DFT results

Q: What does PBEsol ΔSCF on r²SCAN+rVV10 geometries give for a surface Zr atom (bonded to 6 O, and to N of the adsorbate; 1.1 Å below the adsorbate-free surface's top heavy atom) beside the adsorbed product of the step O-H* + Ta(NMe2)5 → O-Ta(NMe2)4* + HNMe2 on hydroxylated monoclinic ZrO2(001) surface (7.5 bridging OH/nm²) (coverage 0.93 per nm²) (remark: its lab check passed, but had no case like this; the product may have lower forms; less sure for a transition metal in a compound)?
A: The Zr 3d5/2 binding energy shift relative to the substrate peak is -0.02 eV.